Within WC, tetragonal ordered AlSb<sub>0.5</sub>As<sub>0.5</sub> (space group P-4m2) is found to have a calculated E<sub>gap</sub> of 0.6 eV.
Experiment gives bulk BN (hexagonal (α-BN), P63/mmc) a band gap of 6.0 eV (approximate). Within MS2, the (10-10) facet of w-boron nitride (space group P6<sub>3</sub>mc) (film 11.0 angstroms in thickness) is found to have a calculated E<sub>gap</sub> of 4.3 eV.